Computed values

Q: What does r2SCAN meta-GGA give for the point defect Si_In in InP (indium(III) phosphide) (charge +1, Td symmetry, atom: the defect's Si, with 4 P as neighbours) (remark: further local modes may be missing)?
A: The on-site force constant (stiffest axis, with all other atoms held) is 11.9 eV/Å², the on-site force constant (middle axis, with all other atoms held) is 11.9 eV/Å² and the on-site force constant (softest axis, with all other atoms held) is 11.9 eV/Å².

Task: estimate the DFT-LDA result for polar orthorhombic (Pca21) ZrO2 with Ge on 6.25% of the cation sites and Sn on 6.25% of the cation sites (stress-free, one quasi-random Zr28Ge2Sn2O64 cell, uniform polarization reversal through the tetragonal structure) (remark: the same calculation in r2SCAN+rVV10 missed its lab check; real films switch at far lower fields).
Answer: intrinsic coercive field from the path's steepest slope (forward) 11.9 MV/cm and intrinsic coercive field from the path's steepest slope (backward) 10.4 MV/cm

Task: estimate the PBEsol on HSE06 geometries result for vanadium on the Si site in sinoite (disilicon dinitride oxide) (charge 0, spin 1/2, about C1 symmetry, nucleus: Si with 1 O at 1.62 Å and 3 N at 1.71 to 1.73 Å, 3.16 Å from the atom with the most spin).
Answer: net spin on the atom (in its Voronoi cell) 0.008 electrons

Task: estimate the RPBE result for a regular Si-O bond near the interface of SiO2 on 4H-SiC(11-20) (0.2 Å into the 4H-SiC from interface 1, total charge 0, reaction: Si-O + H2O → Si-OH + H-O) (remark: one path at one site in one model; may include a change elsewhere in the stack; not checked against measurements).
Answer: energy of the initial state relative to the neutral site alone and H2O in the gas 0.36 eV and energy of the transition state relative to the neutral site alone and H2O in the gas 3.91 eV

Task: estimate the r2SCAN meta-GGA result for diffusion of the pair of substitutional C and a vacancy on Si sites along the (211) twin boundary in C11b WSi2 (remark: not checked against measurements).
Answer: segregation energy from the same defect in bulk WSi2 (negative if bound) -1.31 eV

Q: What does r2SCAN meta-GGA give for GaN:As (P6₃mc) with [As] = 6.1×10²⁰ cm⁻³ (1.39% of N sites) (periodic charge-neutral doping, pristine r2SCAN lattice constants, SOC not included) (remark: not checked against measurements)?
A: The shift of the valence band edge on doping (aligned at the host's cores) is 0.053 eV, the spectral weight kept by the valence band edge is 94 %, the share of the valence band edge on As is 8.8 %, the shift of the conduction band edge on doping (aligned at the host's cores) is 0.035 eV, the spectral weight kept by the conduction band edge is 98 % and the share of the conduction band edge on As is 0.5 %.

Q: What does r2SCAN meta-GGA give for V_O defect in the interface region of HfO2 on GaAs(110) (3.2 Å from the upper (110) face of GaAs, interface 1, into amorphous HfO2, 4 Hf bonded) (remark: one site in one model; a lower structure may be missing; the same calculation in HSE06 missed its lab check)?
A: The effective correlation energy U (charge +1) is 0.13 eV.

Q: What does LC-ωPBE-D3(BJ)/SMD//B3LYP-D4 give for the aqueous Ga(OH)2(H2O)-PH2 + HF reaction (Ga–P cleavage, GaP cluster model) (extra explicit H2O: 3, etchant: 1 mol/L, pathway: direct, no adduct) (remark: this method missed its lab check; the change with temperature is unreliable; the metal has fewer neighbors than in many solids, so may react far more easily than its film; the metal may hold too few waters; ωB97M-V's barriers on metals are below measured ones)?
A: The log10 of the Eyring rate per bond in s⁻¹ (80 °C, 1 mol/L of etchant) is 3.9.

Q: What does transition-state theory on RPBE//r²SCAN+rVV10 give for the reaction Cl* + H* → HCl(g) (recombinative desorption) at two bonded surface atoms (Ga-Cl and P-H) on otherwise clean GaP(110) (simulation box cross-sectional area: 1.25 nm2) (remark: r2SCAN+rVV10 missed its lab check on barriers)?
A: The log10 of the rate constant of crossing the barrier in s⁻¹ (400 °C) is 3.4, the log10 of the rate constant of crossing the barrier in s⁻¹ (550 °C) is 5.1 and the log10 of the rate constant of crossing the barrier in s⁻¹ (700 °C) is 6.3.

Task: estimate the RPBE//rev-vdW-DF2 result for the reaction N2* → 2 N* on Al/Cu-terminated θ-CuAl2(101).
Answer: activation barrier from the adsorbed reactant 1.38 eV and energy of the transition state relative to the gas-phase reactant 1.41 eV

Q: What does r²SCAN on HSE06 geometries give for In on Hf's site next to Nb on Hf's site in monoclinic HfO2 (space group P21/c) (charge +1, spin 1/2, about C1 symmetry)?
A: The net spin on all the Hf atoms is -0.04 electrons, the net spin on all the In atoms is 0.00 electrons, the net spin on all the Nb atoms is 0.00 electrons and the net spin on all the O atoms is 1.04 electrons.

Task: estimate the rev-vdW-DF2 result for the band of the antisymmetric N-C stretch of CH3 bonded to N (one mode per cell) at the reacting site after the step N-Hf(NH2)(NMe2)2* + NH3 → N-Hf(NH2)2(NMe2)* + HNMe2 (earlier: Hf(NMe2)4 binds at N-H and loses NMe2 as HNMe2, then NH3 replaces the grafted group's NMe2 with NH2, releasing HNMe2) on β-phase Si3N4 (0001) surface with areal densities of 6.0 NH2/nm² and 6.0 NH/nm² (computational cell 1.5 nm² in area) (remark: the product may have lower forms).
Answer: mean length of the stretching bonds 1.452 Å